SiO$_{2}$ (amorphous, surface OH: 4.1 nm⁻²), band of the umbrella of CH3 bonded to Si (mixed with the rock of CH3 bonded to N; 2 modes per cell) at the reacting site before the step O-H* + O-SiMe2(NMe2)* → (O)2SiMe2* + HNMe2 (earlier: SiMe2(NMe2)2 binds at O-H and loses NMe2 as HNMe2), computational cell 1.5 nm² in area by r2SCAN+rVV10 (remark: such values missed their lab check in r2SCAN+rVV10; one small patch, and a learned potential made the glass) → harmonic band position averaged over modes with intensities as weights 1281 cm-1, harmonic vibrational frequency upon H-to-D isotopic substitution 1018 cm-1
single gas-phase pair of neutral He and Ge atoms, lowest state found, E(AB) − E(A) − E(B) by scalar-relativistic ωB97M-V (remark: not checked against measurements) → interatomic potential at 0.07 Å 7812.7 eV, interatomic potential at 0.1 Å 4583.1 eV, interatomic potential at 0.125 Å 3201.8 eV, interatomic potential at 0.15 Å 2336.5 eV, interatomic potential at 0.2 Å 1340.4 eV, interatomic potential at 0.25 Å 824.1 eV
TiN (Fm-3m), vacancy-mediated migration of Mo, substitutional on the Ti site, paired with V_Ti by PBEsol on r2SCAN geometries (remark: not checked against measurements; activation energies built on it missed their lab check) → barrier to long-range 3D migration 4.42 eV, highest saddle-point energy for solute jumps, relative to the most stable solute–vacancy pair 4.42 eV
InGaZnO$_{4}$ (P2/m), Se$_{O}$ defect, cation-ordered structure, O site coordinated by 1 Ga + 3 In, average distance 2.15 Å, total magnetic moment 1 μB for q = +1 and 0 μB for q = 0, metastable configuration for q = +1 by r2SCAN meta-GGA (remark: one charge is never the lowest (negative U); such barriers missed their lab check, and real ones can be far lower) → classical thermal barrier for electron capture from the 1D configuration-coordinate model, starting charge state +1 0.27 eV
the gas-phase reaction Ga(CF3)Cl2 → Ga(CF3)Cl + Cl by CCSD(T)//PBE0-D3(BJ) (remark: not checked against measurements) → ΔH$_{diss}$(298 K) of the bond 412.2 kJ mol⁻¹
the reaction CH3CHC(O)CHCHCHCH* → CH2CHC(O)CHCHCHCH* + H* on Ni(111) by harmonic transition-state theory on rev-vdW-DF2 (remark: this method missed its lab check on barriers; close to its periodic image, so may depend on the cell's size) → log10 of the forward rate coefficient in s⁻¹ at 200 °C 8.5, log10 of the forward rate coefficient in s⁻¹ at 300 °C 9.3, log10 of the forward rate coefficient in s⁻¹ at 400 °C 9.8, log10 of the reverse rate constant in s⁻¹ at 300 °C, per site at unit coverages 6.4
gas-phase dissociative electron attachment e⁻ + Mo(NtBu)2 → Mo(NtBu)⁻ + NtBu by r2SCAN-D4//ωB97X-D3(BJ) (remark: not checked against measurements; a ground state's spin is unsure) → thermodynamic energy threshold E$_{thr}$ at 0 K 4.03 eV
CH$_{2}$NCH* → CH$_{2}$* + HCN* step on the Ni/Si-terminated NiSi(010) slab (bulk axes ordered b < a < c) by rev-vdW-DF2 → TS N···C distance (bond cleavage) 2.35 Å, modulus of the imaginary harmonic frequency of the transition structure on a rigid slab 226 cm-1, total net Bader charge of the adsorbed species in the TS geometry -2.06 e, E$_{ZPE}$(TS) − E$_{ZPE}$(IS) -0.11 eV
the gas-phase dissociative electron attachment e⁻ + NbO(NH2)3 → Nb(NH2)3 + O⁻ by ωB97M-V//ωB97X-D3(BJ) (remark: not checked against measurements; a structure keeps a stray imaginary mode) → thermodynamic energy threshold E$_{thr}$ at 0 K 6.35 eV
WFCl$_{4}$ + Cl⁻ channel of DEA to gaseous WFCl$_{5}$ by B2GP-PLYP-D3(BJ)//ωB97X-D3(BJ) (remark: not checked against measurements) → thermodynamic energy threshold E$_{thr}$ at 0 K -1.11 eV
wurtzite ZnO(10-10) slab with 11.9 hydrogen atoms adsorbed per square nanometer of its initially bare face, periodic surface cell, 1.34 nm² in area by r2SCAN+rVV10 → valence band edge of the top half of the slab, referenced to the vacuum level -6.92 eV, E$_{LUMO}$ − E$_{vac}$ for the upper half of the slab -5.21 eV
atomic I adsorbed on Si-terminated C49-TiSi2(021) (axes a < c < b) by rev-vdW-DF2 → shortest I–Si bond length between adsorbate and surface 2.54 Å, shortest I–Ti bond length between adsorbate and surface 2.94 Å